Computed values

We ran RPA@r2SCAN on Ru2ZrGe in P4/mmm (remark: doubtful: the cell and its end members may not have kept one structure) and found that its E_mix (ref. RuGe and RuZr, both Pm-3m) is -126.9 meV per atom.